Si2W (space group I4/mmm), He hopping between interstitial positions, in the fastest direction, within the (001) plane, under 1 bar of He, as if the solution stayed dilute and no compound formed; r²SCAN + harmonic transition-state theory (remark: not checked against measurements); log10 of the permeability in atoms/(m s) (100 °C) -71.0; log10 of the permeability in atoms/(m s) (400 °C) -32.2; log10 of the permeability in atoms/(m s) (800 °C) -14.1
AlNTi2 (space group P6_3/mmc), O hopping between interstitial positions, in the fastest direction, within the (001) plane, under 1 bar each of H2O and H2, as if the solution stayed dilute and no compound formed; PBEsol + harmonic transition-state theory on rescaled r²SCAN geometries and vibrations (remark: not checked against measurements; one saddle of the network is mostly a move of host atoms, with an assumed prefactor; beyond the dilute limit, so only a formal value); log10 of the permeability in atoms/(m s) (100 °C) 14.1; log10 of the permeability in atoms/(m s) (400 °C) 16.9; log10 of the permeability in atoms/(m s) (800 °C) 18.4
Al (space group Fm-3m), I migration by the interstitial mechanism, at rest I takes a site of Al and pushes that atom out, under 1 bar each of HI and H2, as if the solution stayed dilute and no compound formed; r²SCAN + harmonic transition-state theory (remark: not checked against measurements; the small cell strains the interstitial, raising its energy; the small cell strains the saddle, raising its energy; one saddle of the network is mostly a move of host atoms, with an assumed prefactor; a lower path may have been missed; reaching this path from the most stable site may cost more); log10 of the permeability in atoms/(m s) (100 °C) -85.7; log10 of the permeability in atoms/(m s) (400 °C) -39.9; log10 of the permeability in atoms/(m s) (800 °C) -18.7
NNb (space group P-6m2), F hopping between interstitial positions, in the fastest direction, along [001], under 1 bar each of HF and H2, as if the solution stayed dilute and no compound formed; r²SCAN+rVV10 + harmonic transition-state theory on rescaled r²SCAN geometries and vibrations (remark: not checked against measurements); log10 of the permeability in atoms/(m s) (100 °C) -66.3; log10 of the permeability in atoms/(m s) (400 °C) -29.0; log10 of the permeability in atoms/(m s) (800 °C) -11.6